RuNb<sub>2</sub>Zr<sub>2</sub> (R3m, No. 160) was studied in r2SCAN meta-GGA, where its volume equals 18.4 Å³/atom.
Within HSE06 hybrid DFT, CrRb<sub>3</sub>H<sub>6</sub> (110) (Fm-3m, No. 225) (d<sub>slab</sub> = 6.2 Å) is found to have a largest spin moment on one atom of 2.403 μB.